Computed values

[PBEsol on r2SCAN+rVV10 geometries] Sr-deficient perovskite SrZrO3 with 1 Sr-site vacancy and 2 Sr-site Bi per 8 f.u., most stable of the arrangements considered, mechanically free, symmetry Pm, pseudocubic a, b, c from shortest to longest (remark: not checked against measurements): mean Born effective charge Z*aa of Zr = 5.92 e, average Zr Born charge Z* parallel to b = 5.83 e, site-averaged BEC of Zr along c = 5.73 e, mean Born effective charge Z*aa of O = -2.92 e, average O Born charge Z* parallel to b = -2.76 e, site-averaged BEC of O along c = -2.81 e